First-principles data

[r2SCAN ΔSCF] amorphous phase of InGaZnO₄ (3 K/ps quench), Ga atom (with a share of the trapped electrons; neighbours O at 1.94, 1.94 and 1.96 Å; nearest metal Zn at 2.44 Å; 1.39 Å from the defect) at an O vacancy (charge 0; the missing O was bonded to 1 Ga and 2 Zn; nearest metals Ga at 1.4 Å, Zn at 1.8 Å, Zn at 1.9 Å, Ga at 2.9 Å and Ga at 3.0 Å) (remark: not checked against measurements; a learned potential made the glass): Ga 2p core-level binding energy shift relative to the Ga average in the defect-free film = -0.59 eV